Calculated properties

## clean silicon (001) surface with a 2×1 reconstruction, reaction Ge2H6(g) → Ge2H5* + H* (dissociative adsorption) at the two atoms of one dimer (bare Ge and bare Ge), A = 2.36 nm² per surface cell
RPBE//r2SCAN+rVV10 results
remark: not checked against measurements
precursor-state adsorption energy before reaction (negative = bound): -0.01 eV

## amorphous In-Ga-Zn oxide (In:Ga:Zn = 2:1:3), O atom (bonded to 2 In and 2 Zn; 3.06 Å from the defect) at an O vacancy with one H 3.6 Å away (charge -1; as H on metal; the missing O was bonded to 1 In, 2 Ga and 1 Zn; the metals nearest to the vacant site are Ga at 1.3 Å, In at 1.7 Å, Zn at 2.7 Å, Ga at 3.1 Å and Zn at 3.3 Å)
LAK on r2SCAN geometries results
remark: such values missed their lab check; a learned potential made the glass; metals trap two of the electrons, and in HSE06 such forms are almost never as stable as charge +1; the sign means little, as η is near 1
C_Q (e²qQ/h) of ¹⁷O: -1.94 MHz

## WC (P-6m2), WC-type structure, under a constant hydrostatic pressure of 4 GPa, in tension along [0001], other stresses relaxed, stress and strain counted from the hydrostatic state
r²SCAN results
remark: past the first instability in r2SCAN
dilatation at 30% applied strain in tension: 18.6 %
dilatation at 32.5% applied strain in tension: 19.9 %
dilatation at 35% applied strain in tension: 20.9 %

## gallium nitride, Sn_Ga–Fe_Ga pair, charge 0, spin 2, about Cs symmetry, nucleus: Ga with 4 N at 1.92 to 1.96 Å, 3.26 Å from the atom with the most spin, mean of 2 alike
r2SCAN on HSE06 geometries results
⁶⁹Ga nuclear quadrupole coupling eQV_zz/h: 6.19 MHz
atomic spin population (Voronoi partitioning): 0.004 electrons

## ordered ZnSe₀.₂₅S₀.₇₅ (P-43m), Taᵢ defect, ordered alloy
r2SCAN with HSE06 band edges results
remark: a lower state may be missing; spin-orbit coupling matters here, and is left out; less sure for a partly filled d or f shell; a charge may not be stable; an unsure finite-size correction; the host's gap may be too narrow
(5+/3+) thermodynamic transition level above the valence band edge: 0.04 eV
(5+/3+) thermodynamic transition level below the conduction band edge: 3.00 eV

## Pt-doped Rh Σ5 (310)[001] symmetric tilt grain boundary (fcc), 1 solute atom per 0.91 nm²
GGA-PBEsol results
remark: only its sign in r2SCAN was checked against measurements
effect of solute on work of separation, per solute atom, Rice-Wang (positive = cohesion-enhancing, negative = embrittling), without solute rearrangement to other surface sites: -0.13 eV

## amorphous InGaZnO_x (In/Ga/Zn molar ratio 10/1/1), O atom (bonded to 3 In and 1 Zn; 2.88 Å from the defect) at an O vacancy holding one H (charge -1; as H on metal; the missing O was bonded to 4 In; nearest metals In at 1.7 Å, In at 1.9 Å, In at 2.6 Å, In at 2.6 Å and In at 4.0 Å)
r²SCAN results
remark: such values missed their lab check; a learned potential made the glass; it may ionize in a larger cell; metals trap two of the electrons, and in HSE06 such forms are almost never as stable as charge +1
C_Q (e²qQ/h) of ¹⁷O: 3.05 MHz
EFG tensor asymmetry: 0.89

## clean AlN(11-20) surface, neutral Ca atom on Al's site, in-plane supercell area of 1.07 nm²
HSE06-D3(BJ)//r2SCAN+rVV10 results
remark: r2SCAN+rVV10 missed its lab check; includes a rearrangement of the surface; its electronic state is in doubt
segregation energy, L5 → L1, negative if favored: -3.40 eV
segregation energy from the fifth atomic layer to the second atomic layer (negative if favourable): -1.06 eV
energy change on moving the atom from the fifth to the third atomic layer, negative if favourable: -0.49 eV
segregation energy from the fifth atomic layer to the fourth atomic layer (negative if favourable): -0.43 eV

## CH adsorbed on the Si-terminated NbSi₂(10-12) surface pre-covered by 3.9 Cl nm⁻², in-plane cell area 1.53 nm²
optB88-vdW//rev-vdW-DF2 results
remark: the same calculation in rev-vdW-DF2 missed its lab check on clean surfaces
formation energy ΔEf with respect to gaseous CH₄ and H₂: 0.54 eV
change in adsorbate binding energy from the clean surface (positive = weakened, negative = strengthened): -0.18 eV

## zinc blende AlN with Li on 4.17% of the cation sites and Ta on 4.17% of the cation sites, stress-free, one quasi-random Al44Li2Ta2N48 cell
GGA-PBEsol results
remark: not checked against measurements
relative energy (wurtzite phase = 0): 82.1 meV per formula unit

## tetragonal rutile tin dioxide, Ir_Sn defect, charge +2, spin 1/2, about D2h symmetry, nucleus: Sn with 6 O at 2.04 to 2.24 Å, 3.77 Å from the atom with the most spin, mean of 4 alike
DD-PBE0 on HSE06 geometries results
atomic spin population (Voronoi partitioning): 0.002 electrons

## α-cristobalite SiO₂(101) with a single-silanol density of 4.9 nm⁻², band of the Sn-O stretch of OH bonded to Sn (the lower in wavenumber of 2 such; one mode per cell) at the reacting site before the step Sn-O-H* + HfCl4 → Sn-O-HfCl3* + HCl (earlier: SnCl4 binds at O-H and loses Cl as HCl, then H2O replaces the grafted group's Cl with OH, releasing HCl (three times)), in-plane cell area of 1.6 nm²
rev-vdW-DF2 results
remark: such values missed their lab check in r2SCAN+rVV10
harmonic frequency ω: 521 cm-1

## amorphous InGaZnO_x (In/Ga/Zn molar ratio 3/2/1), O atom (bonded to 2 Ga and 1 Zn; 2.37 Å from the defect) at an O vacancy holding two H (charge +2; as one H on metal and a hydroxyl; the missing O was bonded to 2 In and 1 Ga; nearest metals In at 2.0 Å, In at 2.1 Å, Ga at 2.8 Å, Ga at 3.0 Å and Ga at 3.4 Å)
r²SCAN results
remark: such values missed their lab check; a learned potential made the glass
C_Q (e²qQ/h) of ¹⁷O: 5.72 MHz
EFG tensor asymmetry: 0.21

## deprotonation of [Co(C₂H₄NO₂)(H₂O)₄]²⁺ in water to give [Co(C₂H₄NO₂)(OH)(H₂O)₃]⁺ and H⁺, ligand, in any protonation state: glycinate
DLPNO-CCSD(T)/CBS//B3LYP-D4 plus ωB97M-V/SMD solvation with no outer waters and a literature proton hydration energy results
remark: the same calculation in ωB97M-V/SMD missed its lab check; the method's mean absolute error on like measurements is 4.4 log units; a large T1 diagnostic
negative base-10 logarithm of the acid dissociation constant at 25 °C: 0.2

## amorphous In-Ga oxide (In:Ga = 1:2), O atom (bonded to 1 In and 3 Ga; 3.52 Å from the defect) at an O vacancy (charge 0; the missing O was bonded to 2 Ga; nearest metals Ga at 1.6 Å, Ga at 1.7 Å, Ga at 2.6 Å, In at 3.3 Å and In at 3.5 Å)
LAK on r2SCAN geometries results
remark: such values missed their lab check; a learned potential made the glass
C_Q (e²qQ/h) of ¹⁷O: 2.61 MHz

## Rh_i in amorphous Si₄O₅N₂, cell average, taking the minimum-energy configuration from each cell
r2SCAN+rVV10 on r2SCAN geometries results
remark: not checked against measurements; a learned potential made the glass; inside a band
(3+/2+) thermodynamic transition level above the valence band edge: -1.22 eV